Simulation summary

[optPBE-vdW] YAg2 (space group I4/mmm): resistivity times mean free path, ρλ (in the basal plane) = 15.16 10⁻¹⁶ Ω m², resistivity times mean free path, ρλ (along c) = 17.31 10⁻¹⁶ Ω m²
[HSE06] Hf3Co2In3 (space group P-62m): energy of formation = -0.22 eV per atom
[rVV10] VBrCl (space group P3m1) (remark: not the ground state): bulk modulus = 28 GPa
[PBEsol] La6Ga2NO (space group Fm-3m): longitudinal speed of sound in a polycrystal = 4.372 km/s, transverse speed of sound in a polycrystal = 2.479 km/s, elastic Debye temperature = 282.5 K
[vdW-DF3-opt1] MgAu2ZnIn (space group P3m1): density of states within about 0.2 eV of the Fermi level = 0.262 states/eV per atom
[LDA] Sn2ZnN (space group C2/m): density of states within about 0.2 eV of the Fermi level = 0.311 states/eV per atom, mean Fermi velocity = 9.190 10⁵ m/s
[r²SCAN+rVV10] VB2 (space group R-3m): density of states within about 0.2 eV of the Fermi level = 0.483 states/eV per atom, mean Fermi velocity = 4.351 10⁵ m/s
[PET-OMAD-S (machine-learned potential)] Hg5ZnS2Te4 (space group P3m1): shear modulus (Hill average) = 13.17 GPa, Young's modulus (Hill average) = 35.98 GPa, elastic constant C11 = 65.95 GPa, elastic constant C12 = 33.02 GPa, elastic constant C13 = 32.13 GPa, elastic constant C33 = 77.98 GPa
[PBEsol] In3Al2N3P2 (space group Cm): volume = 16.6 Å³ per atom
[LDA] TiWAl (space group Fmm2): density of states within about 0.2 eV of the Fermi level = 0.848 states/eV per atom
[HISS] VPt (space group Cmmm): computed band gap = 0.00 eV
[r²SCAN+SOC] Sr2ZrTiN4 (space group P4mm): hole mass (harmonic mean over directions) = 0.575 m_e
[PBEsol] TiSn3O8 (space group C222): highest zone-centre vibration of the computed cell = 758.4 cm⁻¹, energy of mixing from TiO2 and SnO2 in the I41/amd structure = 17.19 meV/atom
[vdW-DF-cx] HfCl4 (space group I-42m), on the lattice of TiCl4 (remark: without LO-TO splitting): top optical phonon = 389 cm⁻¹
[HSE06] K2Cd2OSe2 (space group C2/m), +1.5% biaxial strain in the (010) plane: computed band gap = 2.19 eV
[HISS] MnNiPdSe6 (space group P312) (remark: not the ground state): computed band gap = 0.00 eV
[PBEsol] GaAl2PSb2 (space group P3m1): bulk modulus = 61 GPa
[PET-OMAD-S (machine-learned potential)] rock-salt AgCl (space group Fm-3m), +0.8% uniaxial strain along [111]: energy relative to the unstrained cell = 0.048 meV/atom, uniaxial stress, positive in tension = 0.105 GPa
[r2SCAN] YLuV2Se8 (space group I-4), -0.75% biaxial strain in the (001) plane: energy relative to the unstrained cell = 0.866 meV/atom, mean in-plane stress, positive in tension = -0.747 GPa
[PBEsol] La2HfZrGe2 (space group Immm): lowest optical phonon at the zone centre (negative if imaginary) = 66.95 cm⁻¹
[PET-OMat-S (machine-learned potential)] Mg5SSe4 (space group Immm): lowest optical phonon at the zone centre (negative if imaginary) = 86.94 cm⁻¹, mean lattice thermal conductivity at 300 K = 4.860 W/(m K), mean lattice thermal conductivity at 300 K with a single isotope of each element = 4.916 W/(m K)
[SCAN+rVV10] MgCdZnSe3 (space group Cm): volume = 25.4 Å³ per atom
[SevenNet-0 (machine-learned potential)] C40 NbSi2 (space group P6_422) (remark: without LO-TO splitting): top optical phonon = 363 cm⁻¹
[HISS] Ca2SeF2 (space group P-3m1): computed band gap = 4.22 eV
[r²SCAN+rVV10] trigonal Se, -0.75% uniaxial strain along [1-100] (remark: doubtful: it relaxed to a cell whose proportions differ from the given one's by over 8%): energy relative to the unstrained cell = 0.054 meV/atom, uniaxial stress, positive in tension = -0.085 GPa
[r2SCAN] Zr4AuGaN2 (space group P-6m2): computed band gap = 0.00 eV
[r2SCAN] Nb2Pt (space group I4/mcm), +0.8% biaxial strain in the (001) plane (remark: without LO-TO splitting): top optical phonon = 267 cm⁻¹
[AM05] Co4Si (space group I4/m), -1.5% uniaxial strain along [001]: computed band gap = 0.00 eV
[PBEsol] ε-TaN (space group P-62m), at 4 GPa (remark: without LO-TO splitting): top optical phonon = 719 cm⁻¹
[r2SCAN] TlGaCl5F (space group P1): computed band gap = 1.42 eV
[HISS] Nb2Ga (space group I4/mmm): density of states within about 0.2 eV of the Fermi level = 0.661 states/eV per atom, mean Fermi velocity = 3.178 10⁵ m/s
[PET-OMat-S (machine-learned potential)] Cd2GaAl2 (space group P2/m): energy of formation = 0.13 eV per atom